First-principles data

AM05 predicts that CrPt₃ in P6₃/mmc (moments alternating up-down-up-down) (remark: doubtful) has a magnetic energy difference ΔE vs. the FM-start calculation of 9.564 meV per Cr atom.

DFT (PBEsol) gives CrRh2Se4 in C2/m (spins 120° spiral) (remark: doubtful) a magnetic energy difference ΔE vs. the FM-start calculation of -53.66 meV per Cr atom.

HSE06 hybrid DFT gives CrPdP in P-62m (spins 120° order) (remark: doubtful) a magnetic energy difference ΔE vs. the FM-start calculation of 338.5 meV per Cr atom.